{"formula": "orthorhombic Ru2Al3", "sg": "Fmmm", "xc": "LDA", "density of states within about 0.4 eV of the Fermi level [states/eV per atom]": 0.355}
{"formula": "monoclinic SnGe4Si", "sg": "Cm", "case": "neutral antisite Ge on the Sn sublattice (next to 2 Ge and 2 Si), supercell of 36 atoms", "xc": "GGA-PBEsol", "mean outward shift of the defect site's first shell of neighbours [Å]": -0.127, "largest shift of a host atom [Å]": 0.131}
{"formula": "anatase titania", "sg": "I4_1/amd", "case": "(110)-oriented surface, 6.7 Å thick layer", "xc": "LDA", "electron affinity [eV]": 4.59, "measured": "TiO2 (anatase, I41/amd): electron affinity 3.9 eV"}
{"formula": "Zn2TiO4", "sg": "P4322", "case": "Se substituting for O (next to 1 Ti and 3 Zn), 1 in 16", "xc": "r²SCAN+D3(BJ)-ATM", "substitution energy [eV]": 3.89}